Computed values

Compound	measured	Theory	ρ [g/cm^3]	Energy above the convex hull of competing phases [meV per atom]	Cohesive energy [eV per atom]
perovskite gadolinium scandate	density 6.638 g/cm³ (perovskite, from unit-cell volume)	DFT-r2SCAN	6.64	-6	7.11